Computed values

Q: What does PET-OMat-S (machine-learned potential) give for Ir substituting for Pt in MnFe5PtPd [Amm2] (1 in 4)?
A: The substitution energy is 0.23 eV.

Task: estimate the PBEsol result for the (110) surface of Zr4NbZn5 [P4/mmm] (7.1 Å film).
Answer: work function 4.20 eV